First-principles data

## bare Co(0001) slab, O atom (bonded to 3 Co of the surface) of reacted N2O (split into N2 (on Co) and O (on Co)), surface coverage 1.19 nm⁻²
r2SCAN ΔSCF on r2SCAN+rVV10 geometries results
remark: other products may be lower
O 1s binding energy (referenced to the Fermi level, calibrated to one measured line): 529.19 eV

## (111) face of TiN with a full O adlayer, one-third H-capped, occupying the positions of the missing next N layer, surface O atom (bonded to 3 Ti, and to Mo of the adsorbate; 0.1 Å above the adsorbate-free surface's top heavy atom) beside reacted Mo(NMe2)4 (turned into C8H27MoN4 (with H3 from the slab, on O)), surface coverage 1.08 nm⁻²
PBEsol ΔSCF on r2SCAN+rVV10 geometries results
remark: its lab check passed, but had no case like this; an idealized termination; other products may be lower
O 1s binding energy (referenced to the Fermi level, calibrated to one measured line): 530.83 eV

## surface-hydroxylated m-HfO2(-111) (2.3 OH_t and 2.3 OH_br per nm²), surface O atom (bonded to H and Hf, and to Mo of the adsorbate; accepting an H bond from O; 0.1 Å above the adsorbate-free surface's top heavy atom) beside intact adsorbed MoO2Cl2, surface coverage 0.76 nm⁻²
r2SCAN ΔSCF on r2SCAN+rVV10 geometries results
remark: its lab check passed, but had no case like this
EB(O 1s) (adsorbate-free surface E_vac = 0, calibrated to one experimental line): 536.81 eV
XPS chemical shift of O 1s from the substrate component: 1.61 eV
initial-state part of BE(O 1s) − BE(substrate O 1s): 0.67 eV
O 1s core-level shift from the substrate line (final-state part only): 0.94 eV

## OH-terminated α-cristobalite SiO2(101) bearing 4.9 single Si–OH groups per square nanometer, surface O atom (bonded to Si, and to Sn of the adsorbate; 0.4 Å below the adsorbate-free surface's top heavy atom) beside the adsorbed product of the step O-Sn(NMe2)3* + H → O-Sn(NMe2)2* + HNMe2 (earlier: Sn(NMe2)4 binds at O-H and loses NMe2 as HNMe2), surface coverage 0.61 nm⁻²
r2SCAN ΔSCF on r2SCAN+rVV10 geometries results
remark: its lab check passed, but had no case like this; the product may have lower forms
EB(O 1s) (adsorbate-free surface E_vac = 0, calibrated to one experimental line): 536.34 eV
XPS chemical shift of O 1s from the substrate component: -1.63 eV
initial-state part of BE(O 1s) − BE(substrate O 1s): -0.83 eV
O 1s core-level shift from the substrate line (final-state part only): -0.80 eV

## Si0.5Ge0.5(100)(2×1) surface with one hydrogen atom bonded to each end of every dimer, O atom (in C3H7O; bonded to C, and to Si of the surface) of reacted acetone (turned into C3H7O (with H from the slab, on Si)), surface coverage 0.82 nm⁻²
HSE06 ΔSCF on r2SCAN+rVV10 geometries results
remark: one random arrangement of the alloy; other products may be lower
EB(O 1s) (adsorbate-free surface E_vac = 0, calibrated to one experimental line): 536.03 eV

## (111)-oriented CoSi2 with a bare surface ending in the atomic planes Si, Co, Si, O atom (bonded to 2 Si and Co of the surface) of reacted O3 (split into 2 × O (on Si) and O (on Co and Si)), surface coverage 0.91 nm⁻²
RPBE ΔSCF on r2SCAN+rVV10 geometries results
remark: its lab check passed, but had no case like this; other products may be lower
O 1s binding energy (referenced to the Fermi level, calibrated to one measured line): 531.30 eV

## amorphous Si2N2O with 1.7 NH2, 3.4 OH and 3.4 NH per nm², surface O atom (bonded to H and Si; 1.0 Å below the surface's top heavy atom; one of 3 alike)
r2SCAN ΔSCF on r2SCAN+rVV10 geometries results
remark: its lab check passed, but had no case like this; one small patch, and a learned potential made the glass; the surface is metastable, as it has a lower form
binding energy Eb of the oxygen 1s level with respect to the vacuum level on a scale anchored to one measured peak: 537.09 eV
XPS chemical shift of O 1s from the substrate component: 0.74 eV
initial-state part of BE(O 1s) − BE(substrate O 1s): -0.11 eV
O 1s core-level shift from the substrate line (final-state part only): 0.85 eV

## monoclinic HfO2(010) between TiN(001) electrodes, O atom (bonded to 1 Hf at 1.93 Å, 1 Ti at 2.00 Å and 1 La at 2.18 Å; bonded to the added La; 1.9 Å into the monoclinic HfO2(010) from the electrode's outer plane) at La on Hf's site (2.8 Å into the monoclinic HfO2(010) from the electrode's outer plane) in a stack
LAK ΔSCF on r2SCAN geometries results
remark: atoms' shifts narrowly missed their lab check; one small model of the interface; the stack has a lower, rebuilt form; the oxide's binding energies are probably too high
O 1s binding energy relative to the Fermi level, calibrated to one measured line: 530.34 eV

## bare NiSi (010) substrate (Pnma axes, b < a, c), O atom (bonded to W, and to Si of the surface) of intact adsorbed WOCl4, surface coverage 0.89 nm⁻²
r2SCAN ΔSCF on r2SCAN+rVV10 geometries results
remark: its lab check passed, but had no case like this; the thin slab distorts; the surface is metastable, as it has a lower form; at best metastable, as a reacted form is lower
O 1s binding energy (referenced to the Fermi level, calibrated to one measured line): 531.01 eV

## amorphous Al2O3 layer on a bixbyite-structured In2O3(001) substrate, mean line of the regular O atoms inside the bixbyite In2O3 in a stack
HSE06 ΔSCF results
remark: one small model of the interface
core-level O 1s binding energy (from the valence band maximum of bixbyite In2O3, calibrated to one measured line): 527.18 eV

## In2O3(111) (bixbyite, hydroxylated, bridging OH: 3.4 nm⁻²), O atom (in ClMoO2; bonded to Mo, and to In of the surface; one of 2 alike) of the adsorbed product of the step O-H* + MoO2Cl2 → O-MoO2Cl* + HCl, surface coverage 0.56 nm⁻²
PBEsol ΔSCF on r2SCAN+rVV10 geometries results
remark: its lab check passed, but had no case like this; the product may have lower forms; less sure, as electrons probably drifted into a level that the hole pulls down
EB(O 1s) (adsorbate-free surface E_vac = 0, calibrated to one experimental line): 535.91 eV
XPS chemical shift of O 1s from the substrate component: 1.85 eV

## bare Rh(111) slab, O atom (in CO; bonded to C) of the adsorbed product of the step Ru(dmbd)(CO)3 → Ru(dmbd)(CO)2* + CO* (dmbd = 2,3-dimethylbutadiene), surface coverage 1.01 nm⁻²
PBEsol ΔSCF on r2SCAN+rVV10 geometries results
remark: its lab check passed, but had no case like this; the product may have lower forms
O 1s binding energy (referenced to the Fermi level, calibrated to one measured line): 530.51 eV

## (0001)-oriented α-Al2O3 with its surface hydroxylated to 15.3 bridging OH per nm², surface O atom (bonded to 2 Al, and to Al of the adsorbate; accepting an H bond from O; 0.1 Å above the adsorbate-free surface's top heavy atom) beside the adsorbed product of the step O-H* + AlEt3 → O-AlEt2* + C2H6, surface coverage 0.73 nm⁻²
PBEsol ΔSCF on r2SCAN+rVV10 geometries results
remark: its lab check passed, but had no case like this; the product may have lower forms
EB(O 1s) (adsorbate-free surface E_vac = 0, calibrated to one experimental line): 534.14 eV
XPS chemical shift of O 1s from the substrate component: -0.20 eV

## amorphous HfO2 layer contacted on both sides by Ru(0001), O atom (bonded to 3 Hf at 2.04 to 2.23 Å; 5.2 Å into the amorphous HfO2 from the electrode's outer plane) in a stack
r2SCAN ΔSCF results
remark: atoms' shifts narrowly missed their lab check; one small model of the interface; the stack has a lower, rebuilt form; the oxide's binding energies are probably too high
O 1s binding energy relative to the Fermi level, calibrated to one measured line: 530.03 eV

## hydroxylated wurtzite ZnO(0001) (5.6 bridging OH/nm²), surface O atom (bonded to 2 H and Zn; donating an H bond to O, donating an H bond to S; 0.6 Å above the adsorbate-free surface's top heavy atom) beside reacted H2S (split into SH (on Zn) and H (on O)), surface coverage 0.92 nm⁻²
PBEsol ΔSCF on r2SCAN+rVV10 geometries results
remark: its lab check passed, but had no case like this; the slab has an unscreened polarization field; the slab's own field lowers the top's lines by roughly 0.2 eV against the substrate's; other products may be lower
EB(O 1s) (adsorbate-free surface E_vac = 0, calibrated to one experimental line): 535.90 eV
XPS chemical shift of O 1s from the substrate component: 2.37 eV

## amorphous Si3N4 with 4.3 F and 4.3 NH per nm², O atom (in OH; bonded to H, and to Si of the surface; accepting an H bond from N) of reacted H2O (split into OH (on Si) and H (on N)), coverage 0.86 per nm²
HSE06 ΔSCF on r2SCAN+rVV10 geometries results
remark: its lab check passed, but had no case like this; one small patch, and a learned potential made the glass; the surface is metastable, as it has a lower form; other products may be lower
EB(O 1s) (adsorbate-free surface E_vac = 0, calibrated to one experimental line): 538.64 eV

## clean hexagonal La2O3(0001), surface O atom (bonded to H and 3 La; 0.4 Å above the adsorbate-free surface's top heavy atom) beside reacted acetic acid (split into C2H3O2 (on La) and H (on O)), surface coverage 0.83 nm⁻²
PBEsol ΔSCF on r2SCAN+rVV10 geometries results
remark: its lab check passed, but had no case like this; other products may be lower; a little less sure, as it converged slowly
EB(O 1s) (adsorbate-free surface E_vac = 0, calibrated to one experimental line): 535.99 eV

## Ir(111), with a quarter layer of O in fcc hollows (2×2), O atom (bonded to Mo, and to Ir of the surface) of intact adsorbed MoO2Cl2, coverage 0.98 per nm²
PBEsol ΔSCF on r2SCAN+rVV10 geometries results
remark: its lab check passed, but had no case like this; a bond of the surface opens
O 1s binding energy (referenced to the Fermi level, calibrated to one measured line): 530.02 eV

## Ru(0001), with a quarter layer of O in hcp hollows (2×2), O atom (bonded to C, and to Ru of the surface; one of 2 alike) of intact adsorbed CoCp(CO)2, coverage 0.99 per nm²
r2SCAN ΔSCF on r2SCAN+rVV10 geometries results
remark: its lab check passed, but had no case like this
O 1s binding energy (referenced to the Fermi level, calibrated to one measured line): 530.98 eV

## monoclinic HfO2(001) between Ti3AlC(001) electrodes, O atom (bonded to 3 Hf at 2.06 to 2.22 Å; 3.0 Å from the defect's centre; 3.2 Å into the monoclinic HfO2(001) from the electrode's outer plane) at interstitial O (2.1 Å into the monoclinic HfO2(001) from the electrode's outer plane) in a stack
PBEsol ΔSCF on r2SCAN geometries results
remark: atoms' shifts narrowly missed their lab check; one small model of the interface; includes a wider rearrangement of the stack; the stack's own moments are left out; the oxide's binding energies are probably too high
O 1s binding energy relative to the Fermi level, calibrated to one measured line: 531.32 eV

## ZrO2/SiO2 bilayer on (001) silicon, mean line of the regular O atoms inside the amorphous SiO2 on the channel's lower face in a stack
PBEsol ΔSCF on HSE06 geometries results
remark: one small model of the interface; includes this model's interface dipole
O 1s peak position in binding energy (zero at the Si VBM, one-point experimental calibration): 532.43 eV

## bare cubic TaN(100), distorted, O atom (in CO; bonded to C, and to Ta of the surface) of reacted CO (turned into CNO (with N from the slab, on Ta)), coverage 0.65 per nm²
r2SCAN ΔSCF on r2SCAN+rVV10 geometries results
remark: its lab check passed, but had no case like this; the thin slab distorts; the surface is metastable, as it has a lower form; includes a rearrangement of the slab; the slab is probably too thin, so it may be 0.4 eV off; other products may be lower
O 1s binding energy (referenced to the Fermi level, calibrated to one measured line): 533.71 eV

## clean (110) surface of NiAl, O atom (bonded to C; O-C 1.16 Å; one of 2 alike) of intact adsorbed Ni(CO)4, surface coverage 1.08 nm⁻²
r2SCAN ΔSCF on r2SCAN+rVV10 geometries results
remark: its lab check passed, but had no case like this; partly dissociated, with a bond stretched by over 18%; at best metastable, as a reacted form is lower
O 1s binding energy (referenced to the Fermi level, calibrated to one measured line): 531.70 eV

## bare monoclinic ZrO2(-111), surface O atom (bonded to 2 Zr, and to Hf of the adsorbate; 0.1 Å below the adsorbate-free surface's top heavy atom; one of 2 alike) beside the adsorbed product of the step HfCl3* → HfCl2* + Cl* (earlier: HfCl4 dissociates at its bond to Cl), coverage 0.75 per nm²
r2SCAN ΔSCF on r2SCAN+rVV10 geometries results
remark: its lab check passed, but had no case like this; the product may have lower forms
EB(O 1s) (adsorbate-free surface E_vac = 0, calibrated to one experimental line): 535.35 eV
XPS chemical shift of O 1s from the substrate component: 0.20 eV
initial-state part of BE(O 1s) − BE(substrate O 1s): 0.14 eV
O 1s core-level shift from the substrate line (final-state part only): 0.06 eV